Simulation summary

Ta4Mn5CoAl2 [P-4m2], (112) surface / r2SCAN meta-GGA / specific surface energy 2.50 J/m²